{"compound": "Hf6C5", "space_group": "C2/m", "method": "rSCAN", "remark": "doubtful: it includes the strain energy of another functional's geometry", "formation energy [eV per atom]": -1.1}